Simulation summary

Crystal  Space group  Method  Remark  Enthalpy of formation [eV atom⁻¹]
AlNi4Sb  F-43m  r²SCAN+rVV10  -  -0.1
NaZnSb  P6_3mc  HSE06  doubtful: it includes the strain energy of another functional's geometry  -0.4